[HSE] perovskite KNiF3 in Pm-3m: formation energy = -2.7 eV/atom
[r²SCAN] LuMgPd in P-62m: volume = 21 Å³/atom
[r²SCAN] NbMn3B4 in Pm: density = 6.61 g/cm³, cohesive energy = 5.58 eV/atom, states at Fermi level = 0.358 per eV per atom
[HSE] K2NiF4-type Rb2MgF4: magnetic moment = 0.0 μB/atom